First-principles data

| crystal | symmetry | system | theory | remark | result | observed |
|---|---|---|---|---|---|---|
| Pt$_{7}$Ga | No. 225 | - | MACE-MPA-0 (machine-learned potential) | - | mean atomic volume 15.5 Å³ per atom | - |
| TaPtSe4 | P2/m | - | PBE+D3(BJ) | - | mean atomic volume 21.7 Å³ per atom | - |
| Pd$_{3}$MnRb$_{4}$F$_{12}$ | No. 65 | - | r2SCAN | - | magnetization M 0.26 μ_B/atom | - |
| WMo3S7Se | P3m1 | +1% biaxial strain in the (0001) plane | HSE06@PBE | - | calculated E$_{g}$^dir 1.702 eV | - |
| LiPSe2 | Cc | +0.8% biaxial strain in the (100) plane | PBEsol | - | electron effective mass 0.43 mₑ | - |
| Bi$_{2}$Te | No. 164 | (0001) plane strained biaxially by +1.5% | PBE | - | ε$_{zz}$ (z normal to the (0001) plane) -1.859 % | - |
| Al$_{8}$Cu$_{4}$Lu | No. 139 | - | r2SCAN | - | D(E) averaged from about 0.4 eV below to about 0.4 eV above E$_{F}$ 0.239 states/eV per atom | - |
| Ga$_{6}$ZnSiN$_{8}$ | No. 6 | - | PBEsol | - | average distance from the Ga site to its 4 nearest neighbors 1.941 Å | - |
| tantalum pentoxide | No. 25 | biaxially strained by -3% in the (001) plane, cell otherwise fixed | r2SCAN | - | avg. NN distance r$_{NN}$ 1.904 Å; minimum first-shell distance around O 1.883 Å; maximum first-shell O–neighbour separation r$_{max}$ 2.170 Å | - |
| ordered Sc$_{0.5}$Al$_{0.5}$N | No. 123 | - | rSCAN | - | compression modulus 234 GPa | - |
| ordered ZnSe$_{0.5}$Te$_{0.5}$ | No. 115 | - | GW (G₀W₀@PBE) | - | calculated energy gap 1.81 eV | ZnSe0.5Te0.5 (alloy, F-43m): band gap = 2.3 eV |
| SnAg$_{2}$Au$_{3}$ | No. 12 | (001) plane strained biaxially by -0.5% | r2SCAN | - | maximum first-shell Ag–neighbour separation r$_{max}$ 3.548 Å; ε$_{zz}$ (z normal to the (001) plane) 0.519 % | - |
| ScBi$_{3}$Se$_{3}$Te$_{3}$ | - | freestanding sheet | r2SCAN | doubtful | ionisation energy 6.05 eV | - |
| aluminum arsenide | - | - | PBE | - | static dielectric constant ε$_{0}$ 11.6 | static permittivity = 10.06 (zincblende) |
| Zn3SeTe2 | I-4m2 | - | PBEsol | - | directionally averaged hole effective mass (harmonic mean) 0.185 mₑ; G$_{H}$ 25.29 GPa; E$_{Hill}$ 65.69 GPa; second-order elastic constant C$_{11}$ 94.96 GPa; second-order elastic constant C$_{12}$ 25.81 GPa | - |
| Co2NI | P-4m2 | - | PBEsol | - | mean atomic volume 15.2 Å³ per atom | - |
| zinc blende Si$_{0.5}$Sn$_{0.5}$ | - | - | PBEsol | - | directionally averaged hole effective mass (harmonic mean) 0.085 mₑ | - |
| ZrSn2S6 | - | sheet | HSE06@PBE | - | CBM depth below vacuum 5.27 eV | - |
| CsLa2CAs | P4mm | - | PBEsol | without LO-TO splitting | ω$_{max}$(Γ) 205 cm^-1 | - |
| MnNb$_{2}$Si$_{6}$ | No. 21 | (001) plane strained biaxially by +3% | PBE | - | magnetization M 0.11 μ_B/atom | - |
| Ti$_{2}$PbBaO$_{6}$ | No. 25 | (010) plane strained biaxially by -0.8% | PBEsol | - | mean atomic volume 12.5 Å³ per atom | - |
| ordered TiSi$_{0.5}$Ge$_{0.5}$ | No. 187 | (11$\bar{2}$0) plane strained biaxially by -2% | LDA | doubtful | D(E) averaged from about 0.2 eV below to about 0.2 eV above E$_{F}$ 0.439 states/eV per atom | - |
| SnHgS2 | R3m | - | rev-vdW-DF2 | - | compression modulus 34 GPa | - |
| Al$_{5}$Co | No. 167 | - | EAM (force field) | - | frequency of the lowest Γ-point optical mode (negative values denote imaginary frequencies) 84.30 cm^-1 | - |
| ordered Pb$_{2}$Si$_{0.5}$Ge$_{2.5}$ | No. 44 | - | r2SCAN | - | theoretical density 6.851 g/cm^3; avg. NN distance r$_{NN}$ 2.617 Å; lattice parameter a 4.254 Å; cell length b 4.371 Å; cell length c 31.81 Å; average distance from the Pb site to its 4 nearest neighbors 2.784 Å | - |
| Sn$_{12}$Fe$_{4}$Er | No. 204 | - | PBE | - | lattice parameter a 9.320 Å | - |
| Ta$_{2}$Pt$_{3}$Se$_{8}$ | No. 55 | (001) plane strained biaxially by -2% | SevenNet-0+D3(BJ) (machine-learned potential) | - | mean atomic volume 20.5 Å³ per atom | - |
| PbSnCl6 | R3 | - | PBE+D3(BJ) | - | directionally averaged hole effective mass (harmonic mean) 2.399 mₑ; G$_{H}$ 5.09 GPa; E$_{Hill}$ 13.44 GPa; second-order elastic constant C$_{11}$ 23.07 GPa; second-order elastic constant C$_{12}$ 13.96 GPa | - |
| cryolite-type sodium hexafluoroyttrate | No. 14 | - | r2SCAN | - | calculated E$_{g}$^dir 7.603 eV | - |
| tetragonal LaOBiS$_{2}$ | - | - | PBE+D3(BJ) | doubtful | directionally averaged hole effective mass (harmonic mean) 1.622 mₑ | - |
| Cs2NaInCl6 | Fm-3m | +1.6% biaxial strain in the (001) plane | PET-OMAD-S+D3(BJ) (machine-learned potential) | - | mean atomic volume 28.2 Å³ per atom | - |
| rock salt strontium oxide | No. 225 | - | PBE | - | G$_{H}$ 56.26 GPa; E$_{Hill}$ 137.8 GPa; second-order elastic constant C$_{11}$ 160.6 GPa; second-order elastic constant C$_{12}$ 45.03 GPa; second-order elastic constant C$_{44}$ 55.26 GPa | shear modulus = 58.7 GPa, Young's modulus = 143 GPa (cubic, polycrystal, 293 K, isotropic average from single-crystal data), C11 = 173 GPa (NaCl type, single crystal, 298 K), C12 = 45 GPa (NaCl type, single crystal, 298 K), C44 = 59 GPa (rock salt, single crystal) |